According to DFT-PBEsol, MgAu2Al [P4/mmm, No. 123] has a Debye temperature ΘD from the average sound velocity of 222.4 K.